* B-substituted wurtzite AlN (16.7% cation-site substitution), σ = 0, Al40B8N48 SQS (one configuration), homogeneous P reversal, wurtzite → h-BN-like → inverted wurtzite: LDA (remark: the same calculation in r2SCAN+rVV10 missed its lab check; real films switch at far lower fields) intrinsic coercive field from the path's steepest slope (forward) 33.2 MV/cm, intrinsic coercive field from the path's steepest slope (backward) 31.5 MV/cm
* polar orthorhombic (space group No. 29) ZrO2 with Si on 3.12% of cation sites and uncompensated V_O on 1.56% of the O sublattice, stress-free, one Zr31SiO63 SQS, homogeneous ferroelectric reversal, oxygen shifting across the cation planes via the Pbcm phase: LDA (remark: the same calculation in r2SCAN+rVV10 missed its lab check; real films switch at far lower fields) intrinsic coercive field from the path's steepest slope (forward) 14.8 MV/cm, intrinsic coercive field from the path's steepest slope (backward) 15.6 MV/cm
* Pca2₁ ZrO2 with 3.12% Ca on cation sites, compensated by vacancies on 1.56% of O sites, zero stress, single Zr31CaO63 SQS, homogeneous polarization switching via the tetragonal phase: LDA (remark: the same calculation in r2SCAN+rVV10 missed its lab check; real films switch at far lower fields) intrinsic coercive field from the path's steepest slope (forward) 7.3 MV/cm, intrinsic coercive field from the path's steepest slope (backward) 7.2 MV/cm
* Pca2₁ HfO2 with 3.12% Ba on cation sites, compensated by vacancies on 1.56% of O sites, (001)-oriented film at 0% epitaxial strain, biaxial, one Hf31BaO63 special quasirandom structure, uniform switching through the t-phase: LDA (remark: the same calculation in r2SCAN+rVV10 missed its lab check; the tetragonal structure is distorted; real films switch at far lower fields) intrinsic coercive field from the path's steepest slope (forward) 16.1 MV/cm, intrinsic coercive field from the path's steepest slope (backward) 8.2 MV/cm
* polar orthorhombic (Pca21) ZrO2 with Ti on 3.12% of the cation sites, stress-free, one quasi-random Zr31TiO64 cell, uniform polarization reversal with oxygen crossing the cation planes, through Pbcm: r²SCAN (remark: the same calculation in r2SCAN+rVV10 missed its lab check; real films switch at far lower fields) intrinsic coercive field from the path's steepest slope (forward) 13.8 MV/cm, intrinsic coercive field from the path's steepest slope (backward) 13.8 MV/cm
* AlN (wurtzite), Zn content 25% and Hf content 25% of cation sites, σ = 0, Al24Zn12Hf12N48 SQS (one configuration), homogeneous P reversal, wurtzite → h-BN-like → inverted wurtzite: r²SCAN+rVV10 (remark: this method missed its lab check; real films switch at far lower fields) intrinsic coercive field from the path's steepest slope (forward) 14.0 MV/cm, intrinsic coercive field from the path's steepest slope (backward) 15.2 MV/cm
* Pca2₁ Hf0.5Zr0.5O2 with 6.25% Y on cation sites, compensated by vacancies on 1.56% of O sites, (001)-oriented film at -3% epitaxial strain, biaxial, one Hf15Zr15Y2O63 special quasirandom structure, uniform switching through the t-phase: r²SCAN (remark: the same calculation in r2SCAN+rVV10 missed its lab check; real films switch at far lower fields) intrinsic coercive field from the path's steepest slope (forward) 10.7 MV/cm, intrinsic coercive field from the path's steepest slope (backward) 8.3 MV/cm
* polar orthorhombic (Pca21) HfO2 with Sr on 3.12% of the cation sites and compensating vacancies on 1.56% of the O sites, (111) film at +3% biaxial strain, one quasi-random Hf31SrO63 cell, uniform polarization reversal with oxygen crossing the cation planes, through Pbcm: LDA (remark: the same calculation in r2SCAN+rVV10 missed its lab check; real films switch at far lower fields) intrinsic coercive field from the path's steepest slope (forward) 20.8 MV/cm, intrinsic coercive field from the path's steepest slope (backward) 18.9 MV/cm
* Lu-substituted wurtzite GaN (41.7% cation-site substitution), σ = 0, Ga28Lu20N48 SQS (one configuration), homogeneous P reversal, wurtzite → h-BN-like → inverted wurtzite: GGA-PBEsol (remark: the same calculation in r2SCAN+rVV10 missed its lab check; real films switch at far lower fields) intrinsic coercive field from the path's steepest slope (forward) 16.0 MV/cm, intrinsic coercive field from the path's steepest slope (backward) 17.4 MV/cm
* polar orthorhombic (Pca21) ZrO2 with Ge on 6.25% of the cation sites and uncompensated vacancies on 1.56% of the O sites, stress-free, one quasi-random Zr30Ge2O63 cell, uniform polarization reversal with the polar and spacer layers swapping roles: r²SCAN+rVV10 (remark: this method missed its lab check; real films switch at far lower fields) intrinsic coercive field from the path's steepest slope (forward) 10.2 MV/cm, intrinsic coercive field from the path's steepest slope (backward) 4.8 MV/cm
* polar o-phase of Hf0.5Zr0.5O2 (space group Pca2_1) doped with Mo at 12.5% of cation sites and charge-balanced by vacancies on 6.25% of cation sites, stress-free, one Zr14Hf12Mo4O64 SQS, homogeneous ferroelectric reversal, oxygen shifting across the cation planes via the Pbcm phase: LDA (remark: the same calculation in r2SCAN+rVV10 missed its lab check; real films switch at far lower fields) intrinsic coercive field from the path's steepest slope (forward) 27.8 MV/cm, intrinsic coercive field from the path's steepest slope (backward) 27.4 MV/cm
* Lu-substituted wurtzite GaN (16.7% cation-site substitution), Ga40Lu8N48 SQS (one configuration), (0001) film strained biaxially by 0%, homogeneous +P to -P or reverse switching through the layered hexagonal structure: r²SCAN+rVV10 (remark: this method missed its lab check; real films switch at far lower fields) intrinsic coercive field from the path's steepest slope (forward) 36.8 MV/cm, intrinsic coercive field from the path's steepest slope (backward) 37.2 MV/cm
* Ce-doped polar orthorhombic ZrO2 (Pca2₁) with Ce on 6.25% of cation sites, (111)-oriented film at +3% epitaxial strain, biaxial, one Zr30Ce2O64 special quasirandom structure, uniform switching through the Pbcm phase, oxygen ions passing through the cation planes: r²SCAN (remark: the same calculation in r2SCAN+rVV10 missed its lab check; real films switch at far lower fields) intrinsic coercive field from the path's steepest slope (forward) 15.2 MV/cm, intrinsic coercive field from the path's steepest slope (backward) 15.3 MV/cm
* wz-Zn0.67Mg0.33O with Y and compensating vacancies on 4.17% and 2.08% of the cation lattice sites, respectively, σ = 0, Zn29Mg16Y2O48 SQS (one configuration), homogeneous P reversal, wurtzite → h-BN-like → inverted wurtzite: r²SCAN (remark: the same calculation in r2SCAN+rVV10 missed its lab check; real films switch at far lower fields) intrinsic coercive field from the path's steepest slope (forward) 9.6 MV/cm, intrinsic coercive field from the path's steepest slope (backward) 8.8 MV/cm
* polar o-phase of HfO2 (Pca2₁), (011) film, -3% biaxial strain, homogeneous switching via the tetragonal phase: LDA (remark: the same calculation in r2SCAN+rVV10 missed its lab check; real films switch at far lower fields) intrinsic coercive field from the path's steepest slope (forward) 16.8 MV/cm, intrinsic coercive field from the path's steepest slope (backward) 16.8 MV/cm
* Ti-doped polar orthorhombic Hf0.5Zr0.5O2 (Pca2₁) with Ti on 6.25% of cation sites, (111)-oriented film at +2% epitaxial strain, biaxial, one Hf15Zr15Ti2O64 special quasirandom structure, uniform switching through the t-phase: r²SCAN (remark: the same calculation in r2SCAN+rVV10 missed its lab check; real films switch at far lower fields) intrinsic coercive field from the path's steepest slope (forward) 9.8 MV/cm, intrinsic coercive field from the path's steepest slope (backward) 8.8 MV/cm
* Pca21-phase Hf0.5Zr0.5O2 with scandium on 6.25% of its cation sites, 1.56% of its O sites vacant to compensate and a further 3.12% vacant without compensation, stress-free, one Hf15Zr15Sc2O61 SQS, homogeneous ferroelectric reversal, oxygen shifting across the cation planes via the Pbcm phase: GGA-PBEsol (remark: the same calculation in r2SCAN+rVV10 missed its lab check; real films switch at far lower fields) intrinsic coercive field from the path's steepest slope (forward) 15.7 MV/cm, intrinsic coercive field from the path's steepest slope (backward) 15.1 MV/cm
* wurtzite GaN with Zn on 16.7% of the cation sites and Hf on 16.7% of the cation sites, stress-free, one quasi-random Ga32Zn8Hf8N48 cell, uniform polarization reversal through the layered hexagonal structure: r²SCAN+rVV10 (remark: this method missed its lab check; real films switch at far lower fields) intrinsic coercive field from the path's steepest slope (forward) 24.2 MV/cm, intrinsic coercive field from the path's steepest slope (backward) 25.2 MV/cm
* wz-AlN with Hf and compensating vacancies on 6.25% and 2.08% of the cation lattice sites, respectively, σ = 0, Al44Hf3N48 SQS (one configuration), homogeneous P reversal, wurtzite → h-BN-like → inverted wurtzite: r²SCAN+rVV10 (remark: this method missed its lab check; real films switch at far lower fields) intrinsic coercive field from the path's steepest slope (forward) 23.8 MV/cm, intrinsic coercive field from the path's steepest slope (backward) 23.8 MV/cm
* polar orthorhombic (Pca21) ZrO2 with Mg on 3.12% of the cation sites and compensating vacancies on 1.56% of the O sites, (001) film at +1% biaxial strain, one quasi-random Zr31MgO63 cell, uniform polarization reversal with oxygen crossing the cation planes, through Pbcm: r²SCAN+rVV10 (remark: this method missed its lab check; real films switch at far lower fields) intrinsic coercive field from the path's steepest slope (forward) 13.6 MV/cm, intrinsic coercive field from the path's steepest slope (backward) 13.6 MV/cm
* Ga-substituted wurtzite Al0.67Sc0.33N (8.33% cation-site substitution), Al28Sc16Ga4N48 SQS (one configuration), (0001) film strained biaxially by +2%, homogeneous +P to -P or reverse switching through the layered hexagonal structure: LDA (remark: the same calculation in r2SCAN+rVV10 missed its lab check; real films switch at far lower fields) intrinsic coercive field from the path's steepest slope (forward) 11.2 MV/cm, intrinsic coercive field from the path's steepest slope (backward) 11.0 MV/cm
* Ga,Nb-codoped polar orthorhombic HfO2 (Pca2₁) with 12.5% Ga and 12.5% Nb on the cation sites, zero stress, single Hf24Ga4Nb4O64 SQS, homogeneous polarization switching via the tetragonal phase: r²SCAN+rVV10 (remark: this method missed its lab check; the tetragonal structure is distorted; real films switch at far lower fields) intrinsic coercive field from the path's steepest slope (forward) 5.9 MV/cm, intrinsic coercive field from the path's steepest slope (backward) 23.1 MV/cm
* polar orthorhombic (Pca21) ZrO2 with Gd on 12.5% of the cation sites and Nb on 12.5% of the cation sites, stress-free, one quasi-random Zr24Gd4Nb4O64 cell, uniform polarization reversal with the polar and spacer layers swapping roles: r²SCAN (remark: the same calculation in r2SCAN+rVV10 missed its lab check; real films switch at far lower fields) intrinsic coercive field from the path's steepest slope (forward) 5.0 MV/cm, intrinsic coercive field from the path's steepest slope (backward) 6.8 MV/cm
* polar orthorhombic (Pca21) HfO2 with La on 6.25% of the cation sites, Gd on 6.25% of the cation sites and compensating vacancies on 3.12% of the O sites, stress-free, one quasi-random Hf28La2Gd2O62 cell, uniform polarization reversal through the tetragonal structure: r²SCAN (remark: the same calculation in r2SCAN+rVV10 missed its lab check; includes an atom's hop to another site; real films switch at far lower fields) intrinsic coercive field from the path's steepest slope (forward) 10.0 MV/cm, intrinsic coercive field from the path's steepest slope (backward) 9.7 MV/cm